DFT results

| formula | functional | remark | Cahill-Pohl lower limit to the thermal conductivity at room temperature [W/(m·K)] | high-temperature minimum thermal conductivity (Cahill model) [W/(m·K)] | P-wave velocity VP [km s⁻¹] | transverse acoustic velocity [km s⁻¹] |
|---|---|---|---|---|---|---|
| ZnO-In2O3-Ga2O3 glass (molar ratio 60.1:23.1:16.8) | r²SCAN+rVV10 | a learned potential made the glass | 0.92 | 1.0 | 4.96 | 2.51 |
| In2O3-Al2O3 glass (molar ratio 95:5) | r²SCAN+rVV10 | a learned potential made the glass | 0.88 | 0.98 | 4.89 | 2.47 |
| Sb38Se33Ge29 glass | r²SCAN+rVV10 | a learned potential made the glass; its conductivities tend to be high | 0.32 | 0.33 | 2.65 | 1.48 |
| Si0.3N0.3H0.4 glass (mass density 2.188 g cm⁻³) | r²SCAN+rVV10 | a learned potential made the glass | 1.4 | 1.8 | 7.14 | 4.00 |
| amorphous As50Ga17Se33 | r²SCAN+rVV10 | a learned potential made the glass; its conductivities tend to be high | 0.37 | 0.38 | 2.87 | 1.61 |
| HfO2–BaO–La2O3 glass (56.7 mol% HfO2, 40.2 mol% BaO, 3.1 mol% La2O3) | r²SCAN+rVV10 | a learned potential made the glass | 0.65 | 0.70 | 3.96 | 2.04 |
| C36N14Si50 glass (mass density 2.302 g cm⁻³) | r²SCAN+rVV10 | a learned potential made the glass | 1.4 | 1.9 | 8.82 | 5.70 |
| amorphous Hf74Ti14La12 oxide | r²SCAN+rVV10 | a learned potential made the glass | 0.89 | 0.98 | 4.75 | 2.42 |
| amorphous Al47Hf20Zr19Si14 oxide | r²SCAN+rVV10 | a learned potential made the glass | 1.2 | 1.4 | 6.07 | 3.28 |
| Sb45S31Ge18Se6 glass | r²SCAN+rVV10 | a learned potential made the glass; its conductivities tend to be high | 0.33 | 0.33 | 2.69 | 1.47 |
| Si36Se36As28 glass | r²SCAN+rVV10 | a learned potential made the glass; its conductivities tend to be high | 0.38 | 0.39 | 3.00 | 1.71 |
| amorphous Hf58Sr29Al7Zr6 oxide | r²SCAN+rVV10 | a learned potential made the glass | 0.80 | 0.86 | 4.35 | 2.35 |
| SiO0.49N glass | r²SCAN+rVV10 | a learned potential made the glass | 1.5 | 2.1 | 9.00 | 5.25 |
| amorphous Ti65Zr35 oxide | r²SCAN+rVV10 | a learned potential made the glass | 1.2 | 1.4 | 6.38 | 3.29 |
| SiO0.82N0.79 glass | r²SCAN+rVV10 | a learned potential made the glass | 1.4 | 1.9 | 8.34 | 4.80 |
| C69N13Si11O7 glass (mass density 3.003 g cm⁻³) | r²SCAN+rVV10 | a learned potential made the glass; the glass is under strong stress; the alloy has partly unmixed | 1.9 | 3.7 | 12.4 | 7.14 |
| amorphous Al77Si23 oxynitride with 50% N | r²SCAN+rVV10 | a learned potential made the glass | 1.5 | 2.2 | 8.95 | 5.09 |
| TiO2–Ta2O5–PbO–SiO2 glass (64.4 mol% TiO2, 13 mol% Ta2O5, 13.6 mol% PbO, 9 mol% SiO2) | r²SCAN+rVV10 | a learned potential made the glass | 0.93 | 1.0 | 4.87 | 2.61 |
| amorphous C67Si33 at 2.208 g/cm³ | r²SCAN+rVV10 | a learned potential made the glass | 1.4 | 2.0 | 9.29 | 5.50 |
| Se50Te33Ge17 glass | r²SCAN+rVV10 | a learned potential made the glass; its conductivities tend to be high | 0.24 | 0.25 | 2.16 | 1.17 |
| Al2O3–Ta2O5–HfO2 glass (37.6 mol% Al2O3, 33.3 mol% Ta2O5, 29.1 mol% HfO2) | r²SCAN+rVV10 | a learned potential made the glass | 0.98 | 1.1 | 5.08 | 2.73 |
| SnO2–Ga2O3–SiO2–ZnO glass (59 mol% SnO2, 15.6 mol% Ga2O3, 13.9 mol% SiO2, 11.6 mol% ZnO) | r²SCAN+rVV10 | a learned potential made the glass | 1.0 | 1.2 | 5.38 | 2.87 |
| SiO2–Y2O3–GeO2 glass (80 mol% SiO2, 8.1 mol% Y2O3, 11.9 mol% GeO2) | r²SCAN+rVV10 | a learned potential made the glass | 0.95 | 1.1 | 5.24 | 3.03 |
| Al2O3–SiO2 glass (43.9 mol% Al2O3, 56.1 mol% SiO2) | r²SCAN+rVV10 | a learned potential made the glass | 1.3 | 1.6 | 6.96 | 3.98 |